According to GGA-PBEsol, Cs2ZnSnTe4 [I-42m] (remark: doubtful) has a one-third of the trace of the high-frequency dielectric tensor of 7.456 and a n∞ (orientational average) of 2.731.